ZrCo₆Ge₃Si₃ in P6̄m2, +2% biaxial strain in the (0001) plane, other dimensions held / DFT-PBEsol / average nearest-neighbor distance 2.391 Å / shortest Co–neighbor distance in the first coordination shell 2.354 Å / longest Co–neighbour distance in the first coordination sphere 2.596 Å
ordered Sc₀.₈In₀.₂N in Immm, +2.4% uniaxial strain along [001], other dimensions held / DFT-r2SCAN / average nearest-neighbor distance 2.260 Å / shortest N–neighbor distance in the first coordination shell 2.242 Å / longest N–neighbour distance in the first coordination sphere 2.361 Å